DFT results

At the r2SCAN+SOC level, the (100) face of monoclinic GaCuPt₄ (C2/m, no. 12) (22.0 Å film) shows an average DOS within approximately ±0.2 eV of the Fermi level of 0.590 states/eV per atom. According to SOGGA, the (101̄1) face of rhombohedral Cu₃Ir₂ (R3̄m, no. 166) (4.6 Å film) has a WF of 4.95 eV. At the LAK level, a neutral Se-on-Cr antisite defect (next to 3 S and 3 Se) in trigonal Cr₂S₃Se (P3m1, no. 156) (24-atom cell, from the pure elements) (remark: doubtful: it includes the strain energy of another functional's geometry) shows an E_f of 4.16 eV. According to DFT (r2SCAN), Al3GaPAs2Sb (P1) has a cell volume per atom of 23.7 Å³/atom. According to hybrid DFT (HSE06), a (100)-oriented slab of In₂Te (about 9 Å thick, with Au for the outermost In) has a calculated band gap of 0.00 eV. At the DFT (r2SCAN) level, tetragonal SnRh₈ (I4/mmm, no. 139) shows a lattice parameter a of 8.180 angstrom, a lattice parameter c of 3.863 angstrom, a theoretical density of 12.11 g/cm3, a mean nearest-neighbor separation of 2.671 angstrom and a minimum atomic pair distance r_min of 2.652 angstrom. At the DFT (PBEsol) level, an As-for-P substitution in tetragonal Cu₂PS₄ (I4̄2m, no. 121) (1 in 8) shows an average DOS within approximately ±0.4 eV of the Fermi level of 0.653 states/eV per atom. According to DFT (PBEsol), a neutral vacancy on the Cr sublattice in cubic SnCr₄Se₈ (F4̄3m, no. 216) (26-atom cell, from the pure elements) has an E_f of 1.87 eV. According to SevenNet-0 (machine-learned potential), hexagonal PdSrP (P6̄m2, no. 187) has a formation energy from the elements of -1.01 eV atom⁻¹. According to DFT (PBEsol), a (112̄0)-oriented slab of RhTiGe (about 9 Å thick (on the ordered crystal's own axes), with Ir for the outermost Rh) has a mean nearest-neighbor separation of 2.550 angstrom, a thickness d from the bottommost to the topmost atom of 6.844 angstrom and a nearest-neighbour separation between a substitutional atom and the host film of 2.479 angstrom. At the TASK level, the (010) face of orthorhombic MoTa₃ (Immm, no. 71) (4.6 Å film) shows a WF of 4.37 eV. According to MACE-MPA-0 (machine-learned potential), a neutral vacancy on the Ge sublattice (site 3 of 4) in orthorhombic SnGe₅Si₂ (Amm2, no. 38) (32-atom cell, from the pure elements) (remark: doubtful: a label or description may not fit the structure that was computed) has an E_f of 0.96 eV. At the DFT (LDA) level, the (110) surface of NbNi (P4/mmm) (7.6 Å film) (remark: doubtful: it includes the strain energy of another functional's geometry) shows a surface energy γ of 2.66 J m-2. According to hybrid DFT (HSE06), the (110) face of tetragonal Mo₄V₅ (I4/mmm, no. 139) (6.4 Å film) has a calculated band gap of 0.00 eV. At the DFT (r2SCAN) level, the (112̄0) face of hexagonal SiSn (P6₃mc, no. 186) (6.3 Å film, hydrogen-capped) shows a conduction band minimum below the vacuum level of 2.97 eV. According to DFT (r2SCAN), a neutral vacancy on the Ga sublattice (site 1 of 4) in orthorhombic Ga₅Ti₃ (Pmmm, no. 47) (32-atom cell) has an average nearest-neighbor outward relaxation at the defect site of -0.049 angstrom and a displacement d_max of the most displaced host atom of 0.137 angstrom.